Simulation summary

| formula | symmetry | case | method | remark | result |
|---|---|---|---|---|---|
| hydroxylated (1̄11) surface of monoclinic HfO₂ with 2.3 terminal and 2.3 bridging OH groups per nm² | - | surface O atom (bonded to 2 Hf, and to Al of the adsorbate; 0.7 Å below the adsorbate-free surface's top heavy atom) beside the adsorbed product of the step O-AlMe(OiPr)* + H2O → O-Al(OH)(OiPr)* + CH4 (earlier: AlMe2(OiPr) monomer binds at O-H and loses Me as CH4), adsorption density 0.76 nm⁻² | r2SCAN on r2SCAN+rVV10 geometries | the product may have lower forms | Bader charge of O (ground state) -1.43 e; Bader charge of O (with the core hole, counting its charge) -0.83 e |
| HfSiO4 | I41/amd | B on Si's site next to La on Hf's site, charge 0, atom: O with 1 O at 1.54 Å, 1 B at 1.58 Å, 1 Hf at 2.21 Å and 1 La at 2.63 Å, 1.6 Å from the defect | r²SCAN | - | Bader charge of O (ground state) -0.79 e |